compound, symmetry, method, bulk modulus K [GPa]
Mg2VN3, Cmc21, r²SCAN, 136
Y-Ta-Ru compound YTaRu2, "Fm-3m, cubic", r²SCAN, 190
NaNdFeWO6, P21, r2SCAN+U, 133
anti-ThCr2Si2-type La2BiO2, -, r2SCAN+rVV10, 67
Sr4MnTi3O12 (strontium manganese titanium oxide), "Im-3m, cubic", r2SCAN+U, 189
Hf-Cu compound HfCu2, "P6/mmm, hexagonal", r²SCAN, 142
NbGe32Si31, "P-43m, cubic", r²SCAN, 83
Ti4NiC2, I4/mmm, r²SCAN, 181
Sn5Te7 (tin telluride), "C2/m, monoclinic", GGA-PBEsol, 36
BaSi2-type BaGe2, -, r²SCAN, 32
Ti-Cu-Ga compound TiCuGa2, "P4/mmm, tetragonal", r²SCAN, 131
GeW17Se36, P-6m2, r2SCAN+rVV10, 51
Tl2TeS4, "C2/m, monoclinic", r2SCAN+rVV10, 30
Ca-Pd-Bi compound Ca3Pd6Bi5, "Immm, orthorhombic", r²SCAN, 76
Y-Ir-In compound YIr2In7, "I4/mmm, tetragonal", r2SCAN+rVV10, 93
Pd-Ag-Hg compound Pd6AgHg5, "P2/m, monoclinic", r2SCAN+rVV10, 142